Calculations on initially clean Ni(100) after adsorption of 16.7 N atoms per nm² (0.96 nm² slab cell) with r2SCAN+rVV10 (remark: a rebuilt layer, which a real surface needn't reach; its electronic state is in doubt) yield a number of broken back bonds in the cell of 48.

Calculations on hydroxylated monoclinic ZrO2(-111), with 4.5 bridging OH per nm², after replacing 0.8 OH per nm² by Br (1.33 nm² cell) with r2SCAN+rVV10 yield a number of broken back bonds in the cell of 0.0.

With r2SCAN+rVV10, we obtain for the surface obtained from the bare (111) face of bixbyite-structured In2O3 by exchanging 0.6 O per nm² for 2 Br apiece (1.78 nm² slab cell) a number of broken back bonds in the cell of 0.0.

With r2SCAN+rVV10, we obtain for hydroxylated rutile SnO2(110), with 4.7 terminal OH and 4.7 bridging OH per nm², after replacing 9.3 OH per nm² by F (1.29 nm² slab cell) (remark: sensitive to the slab's thickness) a number of broken back bonds in the cell of 0.0.